Calculated properties

Q: What does r2SCAN ΔSCF on r2SCAN+rVV10 geometries give for a C atom (in C2H6In; bonded to 3 H and In; one of 2 alike) of reacted InMe3 (split into C2H6In (on Ge and O) and CH3 (on Si)) on Si0.5Ge0.5(100), with OH on each dimer's Si and H on its Ge, on alternate sides of the row (coverage 0.82 per nm²) (remark: not checked against measurements; one random arrangement of the alloy; other products may be lower)?
A: The E<sub>B</sub>(C 1s) − E<sub>B</sub>(C 1s, C bonded to 3 H and In in gas-phase InMe3) is -1.43 eV, the initial-state part of the C 1s shift (relative to C bonded to 3 H and In in gaseous InMe3) is 0.24 eV and the final-state (screening) part of the C 1s shift (relative to C bonded to 3 H and In in gaseous InMe3) is -1.67 eV.

Task: estimate the HSE06 ΔSCF on r2SCAN+rVV10 geometries result for a C atom (in C6H10; bonded to 2 C, and to Si of the surface) of reacted 3-hexyne (turned into C7H13 (with CH3 from the slab, on Si)) on a-SiO<sub>2</sub> (4.1 Si-CH<sub>3</sub>/nm²) (adsorbate coverage of 0.69 per nm²) (remark: not checked against measurements; one small patch, and a learned potential made the glass; other products may be lower).
Answer: core-level C 1s binding-energy shift (relative to C bonded to 2 C in gaseous hexyne) -1.24 eV

Q: What does r2SCAN ΔSCF on r2SCAN+rVV10 geometries give for a C atom (bonded to H, N and 2 C; one of 2 alike) of intact adsorbed SiH3(NiPr2) on bare amorphous InGaZnO4 (coverage 0.86 per nm²) (remark: not checked against measurements; one small patch, and a learned potential made the glass; partly dissociated, with a bond stretched by over 18%; at best metastable, as a reacted form is lower; a bond of the surface opens)?
A: The core-level C 1s binding-energy shift (relative to C bonded to H, N and 2 C in gaseous SiH3(NiPr2)) is 0.65 eV, the initial-state part of the C 1s shift (relative to C bonded to H, N and 2 C in gaseous SiH3(NiPr2)) is 1.67 eV and the final-state (screening) part of the C 1s shift (relative to C bonded to H, N and 2 C in gaseous SiH3(NiPr2)) is -1.02 eV.

Task: estimate the r2SCAN ΔSCF on r2SCAN+rVV10 geometries result for a C atom (in C3H9Si; bonded to 3 H and Si; one of 3 alike) of the adsorbed product of the step O-H* + SiMe3Cl → O-SiMe3* + HCl on OH-terminated m-HfO<sub>2</sub>(-111) (terminal OH: 2.3 nm⁻², bridging OH: 2.3 nm⁻²) (adsorbate coverage of 0.76 per nm²) (remark: not checked against measurements; the product may have lower forms).
Answer: C 1s binding energy shift relative to C bonded to 3 H and one Si in gas-phase SiMe3Cl -1.06 eV, initial-state part of the C 1s shift (relative to C bonded to 3 H and Si in gaseous SiMe3Cl) -0.22 eV and final-state (screening) part of the C 1s shift (relative to C bonded to 3 H and Si in gaseous SiMe3Cl) -0.84 eV